Simulation summary

According to PBEsol ΔSCF on r2SCAN+rVV10 geometries, an Al atom (in C2H6Al; bonded to 2 C, and to 2 F of the surface) of reacted AlMe3 (split into C2H6Al (on F) and CH3 (on Al)) on amorphous Al2O3 with 7.2 F per nm² (coverage 0.90 per nm²) (remark: its lab check passed, but had no case like this; one small patch, and a learned potential made the glass; the surface is metastable, as it has a lower form; its calibration, in a metal, may not carry over; other products may be lower) has a core-level Al 2p3/2 binding energy (from the vacuum level of the adsorbate-free surface, calibrated to one measured line) of 80.67 eV. According to RPBE ΔSCF on r2SCAN+rVV10 geometries, a surface Al atom (bonded to 6 Ni and 4 Al, and to As of the adsorbate; level with the adsorbate-free surface's top heavy atom; one of 2 alike) beside reacted AsH3 (split into AsH (on Al and Ni) and 2 × H (on Ni)) on bare NiAl(110) surface (surface coverage 1.08 nm⁻²) (remark: its lab check passed, but had no case like this; its calibration, in a metal, may not carry over; other products may be lower) has a core-level Al 2p3/2 binding energy (from the Fermi level, calibrated to one measured line) of 72.72 eV. At the r2SCAN ΔSCF on r2SCAN+rVV10 geometries level, a surface Al atom (bonded to 6 Ru and 4 Al, and to Mg of the adsorbate; 0.1 Å below the adsorbate-free surface's top heavy atom) beside reacted MgCp2 (split into C5H5Mg (on Al and Ru) and C5H5 (on Ru)) on bare RuAl(110) (coverage 1.00 per nm²) (remark: its lab check passed, but had no case like this; its calibration, in a metal, may not carry over; other products may be lower) shows a core-level Al 2p3/2 binding energy (from the Fermi level, calibrated to one measured line) of 71.67 eV. According to PBEsol ΔSCF on r2SCAN+rVV10 geometries, an Al atom (bonded to O and 2 C, and to O of the surface) of intact adsorbed AlMe2(OiPr) on amorphous SiO2 with 4.1 Si-CH3 per nm² (coverage 0.69 per nm²) (remark: its lab check passed, but had no case like this; one small patch, and a learned potential made the glass; its calibration, in a metal, may not carry over) has a core-level Al 2p3/2 binding energy (from the vacuum level of the adsorbate-free surface, calibrated to one measured line) of 78.38 eV. At the PBEsol ΔSCF on r2SCAN+rVV10 geometries level, a surface Al atom (bonded to F and 3 N; 1.8 Å below the adsorbate-free surface's top heavy atom; Al-F 1.80 Å, Al-N 1.88 Å) beside reacted HCl (split into Cl (on Al) and H (on F)) on AlN(0001) with 3/4 ML of F (1 ML = one per top-layer Al atom) (surface coverage 1.00 nm⁻²) (remark: its lab check passed, but had no case like this; the slab has an unscreened polarization field; the slab's own field lowers the top's lines by roughly 0.55 eV against the substrate's; its calibration, in a metal, may not carry over; other products may be lower) shows a core-level Al 2p3/2 binding energy (from the vacuum level of the adsorbate-free surface, calibrated to one measured line) of 80.37 eV. According to PBEsol ΔSCF on r2SCAN+rVV10 geometries, a surface Al atom (bonded to 9 Al; level with the surface's top heavy atom; one of 16 alike) of bare Al(111) (remark: its lab check passed, but had no case like this) has a core-level Al 2p3/2 binding energy (from the Fermi level, calibrated to one measured line) of 72.65 eV and a core-level Al 2p3/2 binding-energy shift (relative to the substrate's own line) of 0.01 eV. At the PBEsol ΔSCF on r2SCAN+rVV10 geometries level, an Al atom (in CH3Al; bonded to C, and to 3 F of the surface) of reacted AlMe3 (split into CH3Al (on F) and C2H6 (with no bond to the surface)) on monoclinic HfO2(-111) fluorinated to 18.3 F atoms/nm² (surface coverage 0.76 nm⁻²) (remark: its lab check passed, but had no case like this; the surface is metastable, as it has a lower form; its calibration, in a metal, may not carry over; other products may be lower) shows a core-level Al 2p3/2 binding energy (from the vacuum level of the adsorbate-free surface, calibrated to one measured line) of 82.22 eV. According to PBEsol ΔSCF on r2SCAN+rVV10 geometries, an Al atom (bonded to H and 2 C, and to 3 Si of the surface) of intact adsorbed AlHMe2 on clean Si(100)-p(2×2) surface with asymmetric dimers (surface coverage 0.85 nm⁻²) (remark: its lab check passed, but had no case like this; its calibration, in a metal, may not carry over; at best metastable, as a reacted form is lower; less sure, as electrons probably drifted into a level that the hole pulls down) has a core-level Al 2p3/2 binding energy (from the vacuum level of the adsorbate-free surface, calibrated to one measured line) of 79.41 eV.